Simulation summary

Ni3Nb2MgSb4 (I-42d)
functional: r²SCAN
formation energy: -0.22 eV per atom